Mg6S5Te (C2)
functional: PET-OMat-S+D3(BJ) (machine-learned potential)
atomic volume: 23.7 Å³/atom

YFe2GeP (I4mm), -2.4% uniaxial strain along [110]
functional: r2SCAN meta-GGA
N(E) within ~0.2 eV of E$_F$: 0.563 states/eV per atom
strain energy E$_s$: 7.925 meV atom⁻¹
uniaxial stress (+ tensile, − compressive): -7.053 GPa